Relaxed structures from a DFT study of these cases:
- tricarbonyl(trimethylenemethane)ruthenium adsorbed on a full inhibitor layer of phenol (bound by phenol → C6H5O* + ½ H2; 5.6 per nm²) on bare TiN(100)
- the reaction Ru(tmm)(CO)3 → Ru(tmm)(CO)2* + CO* (Ru(tmm)(CO)3 = tricarbonyl(trimethylenemethane)ruthenium) at a full inhibitor layer of phenol (bound by phenol → C6H5O* + ½ H2; 5.6 per nm²) on bare TiN(100)
- the reaction [C6H5O]* + Ru(tmm)(CO)3 → [C6H5O]Ru(tmm)(CO)2* + CO (Ru(tmm)(CO)3 = tricarbonyl(trimethylenemethane)ruthenium) at a full inhibitor layer of phenol (bound by phenol → C6H5O* + ½ H2; 5.6 per nm²) on bare TiN(100)
- tricarbonyl(trimethylenemethane)ruthenium adsorbed on a full inhibitor layer of phenol (bound by phenol → C6H5O* + ½ H2; 5.6 per nm²), less one molecule per cell, on bare TiN(100)
- the reaction Ru(tmm)(CO)3 → Ru(tmm)(CO)2* + CO* (Ru(tmm)(CO)3 = tricarbonyl(trimethylenemethane)ruthenium) at a full inhibitor layer of phenol (bound by phenol → C6H5O* + ½ H2; 5.6 per nm²), less one molecule per cell, on bare TiN(100)
- the reaction [C6H5O]* + Ru(tmm)(CO)3 → [C6H5O]Ru(tmm)(CO)2* + CO (Ru(tmm)(CO)3 = tricarbonyl(trimethylenemethane)ruthenium) at a full inhibitor layer of phenol (bound by phenol → C6H5O* + ½ H2; 5.6 per nm²), less one molecule per cell, on bare TiN(100)

They can include metastable forms and reference structures, such as a clean host or a free molecule. Learned potentials proposed many of the starting structures, and made any amorphous part.

A slab (C61H51N80O12RuTi80), relaxed in r2SCAN+rVV10 with the first 80 atoms held:
285
Lattice="13.3585 0 0 0 13.3585 0 0 0 32.5" pbc="T T F"
N 0 0 6
N 6.679 0 6
Ti 4.676 0.668 6
Ti 11.355 0.668 6
N 2.672 1.336 6
N 9.351 1.336 6
Ti 0.668 2.004 6
Ti 7.347 2.004 6
N 5.343 2.672 6
N 12.023 2.672 6
Ti 3.34 3.34 6
Ti 10.019 3.34 6
N 1.336 4.008 6
N 8.015 4.008 6
Ti 6.011 4.676 6
Ti 12.691 4.676 6
N 4.008 5.343 6
N 10.687 5.343 6
Ti 2.004 6.011 6
Ti 8.683 6.011 6
N 0 6.679 6
N 6.679 6.679 6
Ti 4.676 7.347 6
Ti 11.355 7.347 6
N 2.672 8.015 6
N 9.351 8.015 6
Ti 0.668 8.683 6
Ti 7.347 8.683 6
N 5.343 9.351 6
N 12.023 9.351 6
Ti 3.34 10.019 6
Ti 10.019 10.019 6
N 1.336 10.687 6
N 8.015 10.687 6
Ti 6.011 11.355 6
Ti 12.691 11.355 6
N 4.008 12.023 6
N 10.687 12.023 6
Ti 2.004 12.691 6
Ti 8.683 12.691 6
Ti 0 0 8.112
Ti 6.679 0 8.112
N 4.676 0.668 8.112
N 11.355 0.668 8.112
Ti 2.672 1.336 8.112
Ti 9.351 1.336 8.112
N 0.668 2.004 8.112
N 7.347 2.004 8.112
Ti 5.343 2.672 8.112
Ti 12.023 2.672 8.112
N 3.34 3.34 8.112
N 10.019 3.34 8.112
Ti 1.336 4.008 8.112
Ti 8.015 4.008 8.112
N 6.011 4.676 8.112
N 12.691 4.676 8.112
Ti 4.008 5.343 8.112
Ti 10.687 5.343 8.112
N 2.004 6.011 8.112
N 8.683 6.011 8.112
Ti 0 6.679 8.112
Ti 6.679 6.679 8.112
N 4.676 7.347 8.112
N 11.355 7.347 8.112
Ti 2.672 8.015 8.112
Ti 9.351 8.015 8.112
N 0.668 8.683 8.112
N 7.347 8.683 8.112
Ti 5.343 9.351 8.112
Ti 12.023 9.351 8.112
N 3.34 10.019 8.112
N 10.019 10.019 8.112
Ti 1.336 10.687 8.112
Ti 8.015 10.687 8.112
N 6.011 11.355 8.112
N 12.691 11.355 8.112
Ti 4.008 12.023 8.112
Ti 10.687 12.023 8.112
N 2.004 12.691 8.112
N 8.683 12.691 8.112
Ti 4.677 0.666 10.23
Ti 11.366 0.668 10.228
N 2.673 1.336 10.237
Ti 0.664 1.996 10.229
Ti 7.34 2.007 10.231
N 12.023 2.673 10.233
Ti 3.336 3.34 10.228
Ti 10.006 3.302 10.22
N 8.016 4.006 10.234
Ti 6.012 4.665 10.229
Ti 12.727 4.663 10.216
N 4.008 5.343 10.236
N 10.686 5.342 10.248
Ti 2.006 6.023 10.223
Ti 8.644 6.021 10.219
N 0 6.68 10.233
Ti 4.682 7.346 10.23
Ti 11.366 7.381 10.218
N 9.35 8.013 10.232
Ti 0.675 8.68 10.225
Ti 7.348 8.686 10.23
N 5.342 9.351 10.237
Ti 3.339 10.02 10.229
Ti 10.01 10.019 10.223
N 1.336 10.688 10.235
Ti 6.005 11.355 10.23
Ti 12.691 11.354 10.224
N 10.687 12.023 10.236
Ti 2.007 12.691 10.227
Ti 8.683 12.696 10.228
N 6.679 13.357 10.238
N 9.35 1.329 10.269
N 5.341 2.67 10.271
N 1.343 4.007 10.268
N 6.673 6.678 10.272
N 2.675 8.017 10.265
N 12.024 9.358 10.267
N 8.013 10.689 10.272
N 4.007 12.022 10.268
N 0.002 13.357 10.267
Ti 2.672 1.34 12.218
Ti 12.026 2.673 12.221
Ti 8.012 4.005 12.223
Ti 4.009 5.343 12.218
Ti 10.69 5.341 12.211
Ti 0.003 6.683 12.219
Ti 9.349 8.011 12.216
Ti 5.342 9.352 12.219
Ti 1.331 10.685 12.216
Ti 10.689 12.026 12.217
Ti 6.678 13.355 12.221
N 4.673 0.663 12.318
N 11.359 0.666 12.316
N 0.671 2.006 12.315
N 7.347 2.002 12.316
N 3.34 3.34 12.323
N 10.026 3.348 12.332
N 6.008 4.671 12.316
N 12.677 4.682 12.337
N 2.007 6.018 12.304
N 8.697 6.005 12.347
N 4.675 7.346 12.318
N 11.35 7.339 12.329
N 0.671 8.682 12.314
N 7.345 8.68 12.319
N 3.338 10.018 12.315
N 10.02 10.018 12.307
N 6.005 11.355 12.324
N 12.691 11.359 12.312
N 2.001 12.691 12.308
N 8.685 12.691 12.319
Ti 12.016 9.349 12.535
Ti 9.357 1.339 12.564
Ti 5.343 2.667 12.595
Ti 1.328 4.017 12.552
Ti 6.683 6.674 12.59
Ti 2.672 8.015 12.587
Ti 8.021 10.684 12.563
Ti 3.992 12.021 12.607
Ti 0.007 13.356 12.596
O 0.033 0.016 14.402
O 9.364 1.367 14.403
O 5.336 2.635 14.404
O 1.274 4.085 14.384
O 6.705 6.652 14.407
O 2.704 8.019 14.4
O 12.046 9.357 14.382
O 8.058 10.698 14.38
O 3.88 12.024 14.416
H 9.185 3.984 14.724
H 11.397 6.836 14.759
H 12.399 2.758 14.879
H 5.069 8.911 15.124
H 8.629 8.178 15.311
H 1.849 10.596 15.333
C 12.091 8.709 15.545
C 9.299 2.006 15.572
C 9.18 3.399 15.64
H 3.363 3.78 15.637
C 0.633 4.051 15.553
C 11.722 7.363 15.649
C 0.081 0.18 15.726
H 1.981 1.189 15.695
C 5.181 2.658 15.73
C 12.815 3.316 15.717
C 7.072 6.742 15.687
C 3.134 8.132 15.661
H 10.313 10.538 15.664
C 8.217 10.98 15.669
C 3.483 11.956 15.694
C 4.407 8.634 15.942
H 6.143 11.415 15.949
H 11.535 12.613 16.03
H 6.933 1.484 16.094
C 8.116 7.59 16.067
C 2.406 11.155 16.081
C 1.172 0.824 16.318
C 4.088 3.316 16.295
H 5.576 5.357 16.349
C 9.473 10.858 16.269
H 4.985 13.331 16.333
C 7.112 11.361 16.429
C 6.111 2.019 16.549
H 2.079 5.297 16.512
H 1.279 7.433 16.473
C 12.383 13.084 16.513
H 12.753 10.45 16.598
H 9.399 0.184 16.695
C 1.182 4.711 16.653
C 6.388 6.003 16.656
C 2.279 7.778 16.707
C 12.482 9.405 16.693
C 4.181 12.686 16.654
C 9.324 1.262 16.758
C 9.088 4.031 16.871
H 9.006 5.109 16.91
H 11.458 5.688 16.946
C 11.744 6.729 16.88
C 12.247 3.195 16.972
H 11.383 2.564 17.098
C 4.822 8.765 17.257
C 8.463 7.698 17.408
C 2.085 11.053 17.426
H 5.816 9.141 17.465
C 9.608 11.109 17.628
C 1.199 0.998 17.689
C 3.962 3.365 17.677
H 9.275 8.356 17.69
H 1.273 10.409 17.729
C 7.265 11.63 17.78
C 5.961 2.06 17.926
C 0.596 4.595 17.903
C 12.503 8.758 17.919
C 12.423 13.269 17.889
C 9.23 1.906 17.982
C 9.108 3.291 18.047
C 6.741 6.121 17.99
C 12.14 7.419 18.02
C 2.712 7.9 18.018
C 3.848 12.575 17.994
H 2.046 1.501 18.138
C 12.813 3.823 18.074
H 3.12 3.886 18.114
H 10.577 10.978 18.095
C 3.982 8.392 18.3
C 7.778 6.968 18.375
C 8.51 11.507 18.387
C 2.808 11.744 18.389
H 6.396 11.92 18.36
C 0.15 0.541 18.482
H 6.685 1.549 18.549
C 4.895 2.743 18.499
H 11.584 12.946 18.494
H 1.043 5.113 18.746
H 6.198 5.544 18.729
H 4.393 13.161 18.725
H 2.036 7.635 18.825
H 12.815 9.307 18.799
H 9.255 1.315 18.892
H 9.027 3.795 19.003
H 12.17 6.906 18.975
H 12.362 3.703 19.052
H 4.315 8.494 19.326
H 8.054 7.061 19.419
H 2.544 11.647 19.434
H 8.623 11.718 19.443
H 0.172 0.692 19.555
H 4.784 2.783 19.576
H 10.748 8.469 20.123
H 9.311 9.606 20.138
C 10.102 9.121 20.697
O 0.637 10.286 20.867
O 10.418 13.188 20.909
C 12.948 10.379 21.32
C 10.724 12.173 21.344
C 9.909 8.86 22.087
Ru 11.208 10.489 22.108
H 11.725 7.685 22.25
H 8.359 10.364 22.282
C 11.056 8.355 22.776
C 9.169 9.86 22.794
C 11.791 11.197 23.785
H 11.012 8.237 23.851
H 9.077 9.78 23.87
O 12.117 11.59 24.809

A slab (C54H45N80O9Ti80), relaxed in r2SCAN+rVV10 with the first 80 atoms held:
268
Lattice="13.3585 0 0 0 13.3585 0 0 0 27.5" pbc="T T F"
N 0 0 6
N 6.679 0 6
Ti 4.676 0.668 6
Ti 11.355 0.668 6
N 2.672 1.336 6
N 9.351 1.336 6
Ti 0.668 2.004 6
Ti 7.347 2.004 6
N 5.343 2.672 6
N 12.023 2.672 6
Ti 3.34 3.34 6
Ti 10.019 3.34 6
N 1.336 4.008 6
N 8.015 4.008 6
Ti 6.011 4.676 6
Ti 12.691 4.676 6
N 4.008 5.343 6
N 10.687 5.343 6
Ti 2.004 6.011 6
Ti 8.683 6.011 6
N 0 6.679 6
N 6.679 6.679 6
Ti 4.676 7.347 6
Ti 11.355 7.347 6
N 2.672 8.015 6
N 9.351 8.015 6
Ti 0.668 8.683 6
Ti 7.347 8.683 6
N 5.343 9.351 6
N 12.023 9.351 6
Ti 3.34 10.019 6
Ti 10.019 10.019 6
N 1.336 10.687 6
N 8.015 10.687 6
Ti 6.011 11.355 6
Ti 12.691 11.355 6
N 4.008 12.023 6
N 10.687 12.023 6
Ti 2.004 12.691 6
Ti 8.683 12.691 6
Ti 0 0 8.112
Ti 6.679 0 8.112
N 4.676 0.668 8.112
N 11.355 0.668 8.112
Ti 2.672 1.336 8.112
Ti 9.351 1.336 8.112
N 0.668 2.004 8.112
N 7.347 2.004 8.112
Ti 5.343 2.672 8.112
Ti 12.023 2.672 8.112
N 3.34 3.34 8.112
N 10.019 3.34 8.112
Ti 1.336 4.008 8.112
Ti 8.015 4.008 8.112
N 6.011 4.676 8.112
N 12.691 4.676 8.112
Ti 4.008 5.343 8.112
Ti 10.687 5.343 8.112
N 2.004 6.011 8.112
N 8.683 6.011 8.112
Ti 0 6.679 8.112
Ti 6.679 6.679 8.112
N 4.676 7.347 8.112
N 11.355 7.347 8.112
Ti 2.672 8.015 8.112
Ti 9.351 8.015 8.112
N 0.668 8.683 8.112
N 7.347 8.683 8.112
Ti 5.343 9.351 8.112
Ti 12.023 9.351 8.112
N 3.34 10.019 8.112
N 10.019 10.019 8.112
Ti 1.336 10.687 8.112
Ti 8.015 10.687 8.112
N 6.011 11.355 8.112
N 12.691 11.355 8.112
Ti 4.008 12.023 8.112
Ti 10.687 12.023 8.112
N 2.004 12.691 8.112
N 8.683 12.691 8.112
N 6.679 -0.001 10.237
Ti 4.677 0.667 10.229
Ti 11.365 0.668 10.228
N 2.673 1.336 10.236
Ti 0.664 1.996 10.228
Ti 7.34 2.007 10.23
N 12.023 2.673 10.232
Ti 3.336 3.34 10.228
Ti 10.006 3.303 10.22
N 8.016 4.006 10.234
Ti 6.011 4.665 10.229
Ti 12.727 4.663 10.216
N 4.008 5.343 10.236
N 10.686 5.343 10.249
Ti 2.006 6.023 10.223
Ti 8.645 6.022 10.219
N -0.001 6.68 10.233
Ti 4.682 7.346 10.229
Ti 11.366 7.383 10.219
N 9.351 8.014 10.233
Ti 0.674 8.68 10.226
Ti 7.349 8.687 10.23
N 5.343 9.351 10.236
Ti 3.339 10.019 10.227
Ti 10.011 10.019 10.224
N 1.336 10.687 10.234
Ti 6.007 11.355 10.23
Ti 12.69 11.353 10.224
N 10.687 12.023 10.236
Ti 2.007 12.691 10.226
Ti 8.684 12.695 10.227
N 9.35 1.329 10.27
N 5.341 2.67 10.27
N 1.343 4.007 10.268
N 6.673 6.679 10.271
N 2.675 8.017 10.266
N 12.024 9.358 10.268
N 8.013 10.689 10.272
N 4.007 12.022 10.268
N 0.001 13.357 10.267
Ti 2.672 1.339 12.217
Ti 12.025 2.674 12.22
Ti 8.012 4.005 12.222
Ti 4.008 5.343 12.217
Ti 10.69 5.342 12.212
Ti 0.003 6.682 12.218
Ti 9.348 8.012 12.217
Ti 5.343 9.352 12.218
Ti 1.333 10.686 12.215
Ti 10.689 12.025 12.217
Ti 6.678 13.356 12.219
N 4.674 0.664 12.317
N 11.358 0.666 12.316
N 0.67 2.006 12.314
N 7.347 2.003 12.316
N 3.34 3.34 12.324
N 10.026 3.349 12.332
N 6.008 4.67 12.315
N 12.676 4.683 12.336
N 2.007 6.018 12.305
N 8.697 6.005 12.346
N 4.675 7.346 12.319
N 11.352 7.338 12.334
N 0.671 8.682 12.312
N 7.345 8.681 12.32
N 3.339 10.018 12.314
N 10.02 10.018 12.313
N 6.006 11.355 12.321
N 12.692 11.358 12.314
N 2.001 12.691 12.309
N 8.685 12.691 12.318
Ti 1.327 4.015 12.549
Ti 12.02 9.347 12.549
Ti 9.357 1.339 12.562
Ti 5.342 2.667 12.595
Ti 6.684 6.672 12.587
Ti 2.671 8.017 12.586
Ti 8.019 10.686 12.568
Ti 3.996 12.022 12.601
Ti 0.006 13.357 12.593
O 0.03 0.02 14.4
O 9.361 1.364 14.403
O 5.336 2.635 14.405
O 1.267 4.081 14.38
O 6.707 6.645 14.401
O 2.69 8.027 14.399
O 12.067 9.345 14.392
O 8.038 10.708 14.384
O 3.902 12.023 14.411
H 9.184 3.979 14.739
H 11.384 6.844 14.83
H 12.399 2.74 14.877
H 5.061 8.86 15.162
H 8.617 8.19 15.305
H 1.854 10.635 15.34
C 0.618 4.053 15.545
H 2.025 1.188 15.628
C 9.288 1.995 15.575
H 3.365 3.821 15.609
C 12.099 8.727 15.574
H 10.357 10.668 15.562
C 0.116 0.199 15.72
C 5.168 2.675 15.728
C 12.805 3.31 15.711
C 9.172 3.388 15.651
C 7.075 6.738 15.682
C 11.707 7.391 15.709
C 3.103 8.123 15.667
C 8.236 10.941 15.679
C 3.528 11.946 15.694
C 4.384 8.591 15.969
H 6.908 1.491 16.123
C 8.109 7.598 16.061
C 2.435 11.17 16.087
H 6.148 11.192 16.076
H 11.567 12.661 16.082
C 9.524 10.895 16.217
C 1.229 0.836 16.276
C 4.079 3.354 16.277
H 5.593 5.338 16.341
H 5.087 13.259 16.33
H 1.222 7.459 16.448
H 2.047 5.323 16.497
C 7.142 11.196 16.506
C 12.433 13.124 16.539
C 6.084 2.036 16.564
C 1.155 4.731 16.641
C 6.397 5.993 16.649
H 12.795 10.48 16.583
H 9.374 0.166 16.687
C 2.226 7.779 16.697
C 12.501 9.443 16.704
C 4.264 12.64 16.654
C 9.303 1.243 16.756
C 9.076 4.014 16.885
H 8.996 5.091 16.929
C 12.233 3.197 16.966
C 11.705 6.793 16.958
H 11.374 2.56 17.094
H 11.396 5.76 17.05
C 4.786 8.693 17.29
C 8.449 7.714 17.402
C 2.125 11.065 17.433
H 5.788 9.036 17.515
C 1.295 1.022 17.645
C 9.702 11.099 17.579
C 3.944 3.422 17.658
H 9.249 8.386 17.687
H 1.297 10.442 17.737
C 5.922 2.092 17.938
C 0.564 4.624 17.889
C 12.495 8.832 17.949
C 7.337 11.414 17.861
C 12.513 13.319 17.912
C 9.205 1.882 17.983
C 6.745 6.119 17.984
C 2.646 7.873 18.015
H 10.7 11.032 17.993
C 3.941 12.527 17.997
H 2.161 1.516 18.067
C 9.088 3.267 18.057
C 12.788 3.842 18.063
H 3.107 3.96 18.082
C 12.097 7.507 18.086
C 3.925 8.326 18.318
C 7.769 6.98 18.369
C 8.616 11.364 18.407
C 2.878 11.727 18.394
C 0.263 0.583 18.469
C 4.86 2.795 18.494
H 6.476 11.603 18.492
H 11.691 13.003 18.544
H 6.634 1.579 18.573
H 1.001 5.157 18.728
H 6.204 5.539 18.723
H 4.517 13.084 18.727
H 1.955 7.61 18.809
H 12.807 9.399 18.822
H 9.216 1.284 18.889
H 12.334 3.73 19.04
H 9.004 3.766 19.015
H 12.091 7.029 19.058
H 4.252 8.402 19.349
H 8.037 7.084 19.413
H 2.623 11.631 19.442
H 0.319 0.737 19.54
H 8.76 11.511 19.472
H 4.737 2.845 19.57
